* SrCr₃O₄ (space group Pm3̄n, cubic): r2SCAN+U net moment 0.0 μB/atom
* Mn2MoO6 (space group Pbcn): r²SCAN net moment 0.9 μB/atom
* Cu₄MgO₃ (space group P2₁/m, monoclinic): r²SCAN net moment 0.0 μB/atom
* LaY₂P₃ (space group C2/m, monoclinic): r2SCAN+rVV10 net moment 0.0 μB/atom
* Sr₄HfV₃O₁₂ (space group Im3̄m, cubic): r²SCAN net moment 0.1 μB/atom
* Y₂PtP₂S (space group P1̄, triclinic): r2SCAN+rVV10 net moment 0.0 μB/atom
* Ag2PdAl (space group P2/m): r²SCAN net moment 0.0 μB/atom
* LaAl3Te6 (space group I222): r2SCAN+rVV10 net moment 0.0 μB/atom
* copper magnesium tin sulfide (space group I4̄2m, tetragonal): r2SCAN+rVV10 net moment 0.0 μB/atom
* Zn₃GaN₃ (space group R3m, rhombohedral): r²SCAN net moment 0.0 μB/atom
* NiZrSe₅ (space group P2₁/m, monoclinic): HSE06+D3 net moment 0.0 μB/atom
* Ca₃LaGaSb₄ (space group P2₁/c, monoclinic): r2SCAN+rVV10 net moment 0.0 μB/atom
* SrCoSb₂S₅ (space group P2₁2₁2₁, orthorhombic): r2SCAN+rVV10 net moment 0.0 μB/atom
* Li₂FeF₄ (space group P4/mmm, tetragonal): r2SCANh net moment 0.0 μB/atom
* Sc₂WC₂ (space group C2/c, monoclinic): r²SCAN net moment 0.0 μB/atom
* Hg₂Te (space group P6/mmm, hexagonal): r2SCAN+rVV10 net moment 0.0 μB/atom
* BiSbS (space group P3m1, trigonal): r2SCAN+rVV10 net moment 0.0 μB/atom
* Sr₃TaO₅ (space group R3, rhombohedral): r²SCAN net moment 0.0 μB/atom
* Au₄Bi₂S (space group Pm, monoclinic): r2SCAN+rVV10 net moment 0.0 μB/atom
* Ca3O2 (space group P4/nmm): r²SCAN (remark: the magnetic order is undecided) net moment 0.0 μB/atom
* Zn3MnVN4 (space group P-43m): r²SCAN (remark: the magnetic order is undecided) net moment 0.0 μB/atom
* LaMnFeS₄ (space group Imma, orthorhombic): r²SCAN net moment 0.0 μB/atom
* CuTiO₂ (space group Imma, orthorhombic): r2SCAN+U net moment 0.0 μB/atom
* Sc₂GeS₅ (space group P6₃/mmc, hexagonal): r2SCAN+rVV10 net moment 0.0 μB/atom